{"formula": "Hg4STe3", "sg": "R3m", "xc": "LDA", "E_form [eV/atom]": -0.15}
{"formula": "orthorhombic germanium disulfide", "sg": "Ibam, no. 72", "xc": "PBEsol", "Γ-point frequency of the computational cell's topmost phonon branch [cm-1]": 444.9}
{"formula": "chalcopyrite magnesium germanium phosphide", "case": "uniaxially strained by +2.4% along [001]", "xc": "r2SCAN", "mean atomic volume [Å³/atom]": 22.2}
{"formula": "tetragonal CaInPd2", "sg": "P4/mmm, no. 123", "xc": "HSE06", "average DOS within approximately ±0.4 eV of the Fermi level [states/eV per atom]": 0.269, "E_mix (ref. CaPd and InPd, both Pm-3m) [meV/atom]": -54.41}